First-principles data

DFT (LDA) predicts that ordered Sn$_{0.25}$Ge$_{0.5}$Si$_{0.25}$ [No. 8] (Cm-ordered, unlike-pair fraction 50%) has an energy difference ΔE with respect to the Cm arrangement having 62% dissimilar-atom pairs of 9.015 meV atom⁻¹.